Computed values

Y4MnGa12 (space group Im-3m) by r²SCAN -> plasma energy 3.97 eV, root-mean-square Fermi velocity 6.84 ×10⁵ m/s, ρ_0λ product 22.7 ×10⁻¹⁶ Ω m², spin polarisation of the current -2 %
Mg2PdAgAu4 (space group P4/mmm) by r²SCAN -> plasma energy 7.06 eV, root-mean-square Fermi velocity 10.5 ×10⁵ m/s, ρ_0λ product 10.8 ×10⁻¹⁶ Ω m², minimum plasma energy ħω_p 6.99 eV, max. plasma freq. 7.09 eV, resistivity × MFP along the best axis 10.6 ×10⁻¹⁶ Ω m²
Y2Sc2CBi2 (space group I4/mmm) by r²SCAN -> plasma energy 2.66 eV, root-mean-square Fermi velocity 3.51 ×10⁵ m/s, ρ_0λ product 26.7 ×10⁻¹⁶ Ω m², minimum plasma energy ħω_p 2.51 eV, max. plasma freq. 2.74 eV, resistivity × MFP along the best axis 26.5 ×10⁻¹⁶ Ω m²
Ti2Ir3Al (space group Cmmm) by r²SCAN -> plasma energy 3.86 eV, root-mean-square Fermi velocity 3.02 ×10⁵ m/s, ρ_0λ product 11.1 ×10⁻¹⁶ Ω m², minimum plasma energy ħω_p 2.40 eV, max. plasma freq. 4.59 eV, resistivity × MFP along the best axis 8.29 ×10⁻¹⁶ Ω m²
Ba2Sr2Pd (space group P4/mmm) by r²SCAN -> plasma energy 2.51 eV, root-mean-square Fermi velocity 3.96 ×10⁵ m/s, ρ_0λ product 32.8 ×10⁻¹⁶ Ω m², minimum plasma energy ħω_p 2.48 eV, max. plasma freq. 2.52 eV, resistivity × MFP along the best axis 32.3 ×10⁻¹⁶ Ω m²
Ca2Sn3 (space group Cmce) by r²SCAN -> plasma energy 4.13 eV, root-mean-square Fermi velocity 6.67 ×10⁵ m/s, ρ_0λ product 21.0 ×10⁻¹⁶ Ω m², minimum plasma energy ħω_p 2.27 eV, max. plasma freq. 5.77 eV, resistivity × MFP along the best axis 12.1 ×10⁻¹⁶ Ω m²
Mg2Ir2Sn (space group Immm) by r²SCAN -> plasma energy 5.02 eV, root-mean-square Fermi velocity 6.41 ×10⁵ m/s, ρ_0λ product 13.9 ×10⁻¹⁶ Ω m², minimum plasma energy ħω_p 4.10 eV, max. plasma freq. 6.06 eV, resistivity × MFP along the best axis 10.3 ×10⁻¹⁶ Ω m²
Ni3AlSi (space group C2/m) by r²SCAN -> plasma energy 4.54 eV, root-mean-square Fermi velocity 4.56 ×10⁵ m/s, ρ_0λ product 11.6 ×10⁻¹⁶ Ω m², minimum plasma energy ħω_p 3.92 eV, max. plasma freq. 5.14 eV, resistivity × MFP along the best axis 9.35 ×10⁻¹⁶ Ω m²